DFT results

crystal  symmetry  functional  result
Sr3Ca3SnS8  R-3m  r2SCAN+rVV10  mean electron effective mass 0.39 electron masses
Ga1 Ni1 Pt1  Pnma, #62  r²SCAN  reflectance (450 nm) 47 %; reflectance (550 nm) 57 %; reflectance (633 nm) 60 %; reflectance (650 nm) 61 %
Ba1 Ge1 O4 Sr1  P212121, #19  r²SCAN  mean Bader basin volume (Ba) 23.8 Å³; mean Bader basin volume (Sr) 16.4 Å³; mean Bader basin volume (Ge) 7.6 Å³; mean Bader basin volume (O) 15.5 Å³
Ag1 Cl6 Zr1  C2/m, #12  r2SCAN+rVV10  mean electron effective mass 6.80 electron masses
LiCoInF6  P42nm  r2SCAN+U  field gradient Vzz (Li) -0.045 ×10²¹ V/m²; field gradient's asymmetry (Li) 0.02; quadrupole coupling size (Li) 0.043 MHz; highest NQR line (Li) 0.022 MHz; field gradient Vzz (Co) -9.88 ×10²¹ V/m²; field gradient's asymmetry (Co) 0.13
Mo1 Na2 O6 Re1  P21/c, #14  r2SCAN+U  formation energy -2.0 eV per atom
Na2BaMnF6  R3  r2SCAN+U  distance to the next valence band of its spin 0.00 eV; distance to the valence top of the other spin 2.60 eV
Mg1 Sn1 Ta1  P4/nmm, #129  r²SCAN  permittivity at 633 nm (ε1) 13; permittivity at 633 nm (ε2) 19
CrPtGa  Cm  r²SCAN  nearest neighbours (Pt–Ga) 2.61 Å; nearest neighbours (Cr–Ga) 2.64 Å; nearest neighbours (Cr–Cr) 2.66 Å
lautite (CuAsS)  Pnma, #62  HSE06 + spin-orbit coupling  mean electron effective mass 0.32 electron masses
As3 O9 V1  Cc, #9  r2SCAN+U  hole mass (at 18° from c) 22 m_e; hole mass (at 18° from the normal to the bc plane) 30 m_e; hole mass (along b) 45 m_e
Ru2 Si1 Ta1  I4/mmm, #139  r²SCAN  interband ε2 (3 eV) 29; interband ε2 (5 eV) 16